Simulation summary

Compound  Space group  Case  Functional  Remark  Substitution energy [eV]
scheelite-type scandium vanadate  I4$_1$/a  vanadium-site La, substitution level 1/8  r2SCAN+D3(BJ)-ATM  -  3.65
PtTe  R-3m  Pt-site Be, substitution level 1/14  hybrid DFT (HSE06)  doubtful: it includes the strain energy of another functional's geometry  1.51
tritin tetroxide (Sn$_3$O$_4$)  P2$_1$/c  Sn-site Pt (6-fold site), substitution level 1/12  MACE-MPA-0 (machine-learned potential)  doubtful: it includes the strain energy of another functional's geometry  3.88
In$_2$Al$_4$N$_5$As  P3m1  In-site Cd (site 1 of 2), substitution level 1/6  rev-vdW-DF2  doubtful: it includes the strain energy of another functional's geometry  0.29
thortveitite (scandium disilicate)  -  Si-site Bi, substitution level 1/8  DFT (PBEsol)  -  8.07
HfPt3S8  C2/m  Al substituting for Pt (site 2 of 2), 1 in 9  MACE-MPA-0+D3(BJ) (machine-learned potential)  -  -1.84
GaAl$_2$AsSb$_2$  I-4m2  Ga-site Sn, substitution level 1/5  hybrid DFT (HSE06)  doubtful: it includes the strain energy of another functional's geometry  1.54
PtAg$_3$  Pm-3m  Ag-site Au, substitution level 1/24  AM05  doubtful: it includes the strain energy of another functional's geometry  -0.10
SrPtIn  P31m  In-site Cd, substitution level 1/9  r2SCAN+SOC  doubtful: it includes the strain energy of another functional's geometry  0.36
Co$_2$Al$_3$  I4/mmm  Co-site Zn, substitution level 1/10  hybrid DFT (HSE06)  doubtful  1.15
La$_3$Cu$_3$Bi$_4$  I-43d  Bi-site Se, substitution level 1/16  r2SCAN+D3(BJ)  doubtful  -0.61
chalcopyrite CuInSe2  I-42d  Li substituting for In, 1 in 10  DFT (PBEsol)  -  -0.30
Sn$_3$Ge$_3$Se$_2$Te$_4$  P1  Ge-site Al (site 3 of 3), substitution level 1/6  PET-OMAD-S (machine-learned potential)  doubtful: it includes the strain energy of another functional's geometry  -0.23
ScBi$_3$Sb$_2$Te$_9$  P3m1  Bi-site Pb (site 3 of 3), substitution level 1/9  rVV10  -  -0.12
Ti$_4$VGa$_3$  I4/mmm  Ga-site Cd (8-fold site), substitution level 1/12  PET-OMat-S (machine-learned potential)  -  1.51
V$_5$RuGa$_2$  P-4m2  vanadium-site Nb (site 1 of 2), substitution level 1/20  DFT (LDA)  doubtful: it includes the strain energy of another functional's geometry  0.46